{"compound": "Ba5Mg", "space_group": "P4/mmm", "method": "r2SCAN", "Ba 5p electron count per atom (filled states)": 6.0, "centroid of the occupied Ba 5p PDOS (EF = 0) [eV]": -14.74}
{"compound": "AlGe", "space_group": "Cmc21", "method": "r2SCAN", "(ρλ)_max (worst transport axis) [×10⁻¹⁶ Ω m²]": 179}
{"compound": "Mg3AgAu4", "space_group": "P4/mmm", "method": "r2SCAN", "average volume per atom [Å³ per atom]": 17.4}
{"compound": "Sr2Rh7P6", "space_group": "P-421m", "method": "r2SCAN", "mean ε2 over 800–2500 nm (interband only, no Drude term)": 24}